compound, system, method, remark, result
the reaction CH3C(CH2)NH2* → CH3C(CH)NH2* + H* on Rh(111), -, rev-vdW-DF2, -, "carbon-hydrogen distance in the activated complex (bond being broken) 1.57 angstrom; TS imaginary mode frequency with a frozen slab (absolute value) 799 1/cm; Q_ads^TS (Bader, net) -0.06 e; ΔZPE‡ (forward) -0.15 eV"
the reaction C2H5* → C2H4* + H* on Ni/Si-terminated NiSi(010) (axes b < a < c), -, rev-vdW-DF2, -, "carbon-hydrogen distance in the activated complex (bond being broken) 1.73 angstrom; TS imaginary mode frequency with a frozen slab (absolute value) 880 1/cm; Q_ads^TS (Bader, net) -0.77 e; ΔZPE‡ (forward) -0.15 eV"
the reaction CH3N(C)CH2C(CH2)O* → CH3N(C)CH2C(CH)O* + H* on Ni(111), -, rev-vdW-DF2, -, "carbon-hydrogen distance in the activated complex (bond being broken) 1.77 angstrom; TS imaginary mode frequency with a frozen slab (absolute value) 779 1/cm; Q_ads^TS (Bader, net) -0.90 e; ΔZPE‡ (forward) -0.15 eV"
dissociation of adsorbed CH₃CH₂C(O)CHCHCHCHCH into adsorbed CH₃CH₂C(O)CHCHCCHCH and H on Mo(110), -, rev-vdW-DF2, -, "carbon-hydrogen distance in the activated complex (bond being broken) 1.62 angstrom; TS imaginary mode frequency with a frozen slab (absolute value) 957 1/cm; Q_ads^TS (Bader, net) -2.32 e; ΔZPE‡ (forward) -0.14 eV"
the reaction CH2C(C)CH2* → CH2C(C)CH* + H* on Al-terminated RuAl(100), -, rev-vdW-DF2, -, "carbon-hydrogen distance in the activated complex (bond being broken) 1.60 angstrom; TS imaginary mode frequency with a frozen slab (absolute value) 960 1/cm; Q_ads^TS (Bader, net) -2.97 e; ΔZPE‡ (forward) -0.19 eV"
reaction RuCp2* → Ru(cyclo[CCHCHCHCH])(Cp)* + H* on Ru(0001), -, rev-vdW-DF2, -, "carbon-hydrogen distance in the activated complex (bond being broken) 1.50 angstrom; TS imaginary mode frequency with a frozen slab (absolute value) 793 1/cm; Q_ads^TS (Bader, net) -0.11 e; ΔZPE‡ (forward) -0.15 eV"
the reaction Cu(iPr-amd)* → Cu(CH3CH(CH2)NC(CH3)NCH(CH3)CH3)* + H* on Al-terminated θ-CuAl2(001) precovered with 15.9 Al per nm², "1.83 nm² cell, iPr-amd: N,N'-diisopropylacetamidinate", rev-vdW-DF2, -, "carbon-hydrogen distance in the activated complex (bond being broken) 1.64 angstrom; TS imaginary mode frequency with a frozen slab (absolute value) 1279 1/cm; Q_ads^TS (Bader, net) -2.70 e; ΔZPE‡ (forward) -0.21 eV"
(CH₃)₃CNH₂(ads) → CH₃C(CH₂)(CH₃)NH₂(ads) + H(ads) on Ir(111) at a F precoverage of 11.6 nm⁻², A = 1.03 nm², rev-vdW-DF2, -, "carbon-hydrogen distance in the activated complex (bond being broken) 1.61 angstrom; TS imaginary mode frequency with a frozen slab (absolute value) 805 1/cm; Q_ads^TS (Bader, net) 0.66 e; ΔZPE‡ (forward) -0.10 eV"
splitting of chemisorbed CH₃CH into adsorbed CH₃C and a hydrogen adatom on Si-terminated Mo₅Si₃(110), -, rev-vdW-DF2, -, "carbon-hydrogen distance in the activated complex (bond being broken) 1.58 angstrom; TS imaginary mode frequency with a frozen slab (absolute value) 857 1/cm; Q_ads^TS (Bader, net) -1.52 e; ΔZPE‡ (forward) -0.14 eV"
dissociation of adsorbed C₂H₅ into adsorbed CH₃CH and H on Cu(111), -, rev-vdW-DF2, -, "carbon-hydrogen distance in the activated complex (bond being broken) 1.83 angstrom; TS imaginary mode frequency with a frozen slab (absolute value) 798 1/cm; Q_ads^TS (Bader, net) -0.41 e; ΔZPE‡ (forward) -0.17 eV"
reaction Ti(CH3CH(CH2)CH3)CpCl2* → Ti(CH3C(CH2)CH3)CpCl2* + H* on Al-terminated Al3Ti(110), -, rev-vdW-DF2, "the barrier may be too low, as DFT didn't follow the whole path", "carbon-hydrogen distance in the activated complex (bond being broken) 1.72 angstrom; TS imaginary mode frequency with a frozen slab (absolute value) 647 1/cm; Q_ads^TS (Bader, net) -1.01 e; ΔZPE‡ (forward) -0.07 eV"
elementary step CH₃N(CH₃)CHCHN(CH₃)CH₃* + O* → CH₃N(CH₃)CHCN(CH₃)CH₃* + OH* on Co(0001), -, rev-vdW-DF2, -, "carbon-hydrogen distance in the activated complex (bond being broken) 1.50 angstrom; H-O separation at the saddle point for the nascent bond 1.24 angstrom; TS imaginary mode frequency with a frozen slab (absolute value) 1451 1/cm; Q_ads^TS (Bader, net) -1.13 e; ΔZPE‡ (forward) -0.13 eV"
dissociation of adsorbed CH₃NHCH₂ into adsorbed CH₃NHCH and H on W(110), -, rev-vdW-DF2, -, "carbon-hydrogen distance in the activated complex (bond being broken) 1.61 angstrom; TS imaginary mode frequency with a frozen slab (absolute value) 935 1/cm; Q_ads^TS (Bader, net) -0.71 e; ΔZPE‡ (forward) -0.17 eV"
"decomposition C₂H₆* → C₂H₅* + H* over Si-terminated IrSi(011), indexed with b < a < c", -, rev-vdW-DF2, -, "carbon-hydrogen distance in the activated complex (bond being broken) 1.42 angstrom; TS imaginary mode frequency with a frozen slab (absolute value) 1162 1/cm; Q_ads^TS (Bader, net) -0.25 e; ΔZPE‡ (forward) -0.13 eV"
reaction (Cp)* → cyclo[CCHCHCHCH]* + H* on Si-terminated ZrSi2(021) (axes c < a < b), -, rev-vdW-DF2, -, "carbon-hydrogen distance in the activated complex (bond being broken) 1.67 angstrom; TS imaginary mode frequency with a frozen slab (absolute value) 1033 1/cm; Q_ads^TS (Bader, net) -1.10 e; ΔZPE‡ (forward) -0.18 eV"
reaction Sc(Me-amd)3* → Sc(CH3NC(CH3)NCH2)(Me-amd)2* + H* on Al/Sc-terminated Al3Sc(111), "Me-amd: N,N'-dimethylacetamidinate", rev-vdW-DF2, -, "carbon-hydrogen distance in the activated complex (bond being broken) 1.72 angstrom; TS imaginary mode frequency with a frozen slab (absolute value) 797 1/cm; Q_ads^TS (Bader, net) -1.25 e; ΔZPE‡ (forward) -0.22 eV"
bond cleavage in CH₃C(CH)CH₃* yielding CH₃C(C)CH₃* and H* on the Mo/N-terminated (001) facet of β-phase Mo₂N, -, rev-vdW-DF2, -, "carbon-hydrogen distance in the activated complex (bond being broken) 1.60 angstrom; TS imaginary mode frequency with a frozen slab (absolute value) 696 1/cm; Q_ads^TS (Bader, net) -0.98 e; ΔZPE‡ (forward) -0.09 eV"
the reaction CH3C* → CH2C* + H* on Al/Rh-terminated RhAl(110), -, rev-vdW-DF2, -, "carbon-hydrogen distance in the activated complex (bond being broken) 1.67 angstrom; TS imaginary mode frequency with a frozen slab (absolute value) 718 1/cm; Q_ads^TS (Bader, net) -0.89 e; ΔZPE‡ (forward) -0.11 eV"
splitting of chemisorbed CH₃NCH₂ into adsorbed CH₃NCH and a hydrogen adatom on Si-terminated NbSi₂(101̄2), -, rev-vdW-DF2, -, "carbon-hydrogen distance in the activated complex (bond being broken) 1.68 angstrom; TS imaginary mode frequency with a frozen slab (absolute value) 944 1/cm; Q_ads^TS (Bader, net) -1.69 e; ΔZPE‡ (forward) -0.17 eV"
CHNH(a) → CNH(a) + H(a) on TiN(100)-N/Ti, -, rev-vdW-DF2, -, "carbon-hydrogen distance in the activated complex (bond being broken) 1.83 angstrom; TS imaginary mode frequency with a frozen slab (absolute value) 606 1/cm; Q_ads^TS (Bader, net) -0.65 e; ΔZPE‡ (forward) -0.14 eV"
cleavage of one H atom from adsorbed CH₂NH₂ to form CHNH₂* and H* on the Sc/Si termination of ScSi(010) (axes chosen so that c < a < b), -, rev-vdW-DF2, -, "carbon-hydrogen distance in the activated complex (bond being broken) 1.93 angstrom; TS imaginary mode frequency with a frozen slab (absolute value) 847 1/cm; Q_ads^TS (Bader, net) -1.02 e; ΔZPE‡ (forward) -0.22 eV"
the reaction (Cp)* → cyclo[CCHCHCHCH]* + H* on Si-terminated tetragonal MoSi2(112), -, rev-vdW-DF2, -, "carbon-hydrogen distance in the activated complex (bond being broken) 1.54 angstrom; TS imaginary mode frequency with a frozen slab (absolute value) 1172 1/cm; Q_ads^TS (Bader, net) -1.23 e; ΔZPE‡ (forward) -0.19 eV"
H loss from N(CH₃)₂* to give CH₃NCH₂* and H* on the Si-terminated (111) facet of C54-type TiSi₂ already carrying 8.8 Si adatoms per nm², A = 1.36 nm², rev-vdW-DF2, -, "carbon-hydrogen distance in the activated complex (bond being broken) 2.00 angstrom; TS imaginary mode frequency with a frozen slab (absolute value) 126 1/cm; Q_ads^TS (Bader, net) -0.84 e; ΔZPE‡ (forward) -0.13 eV"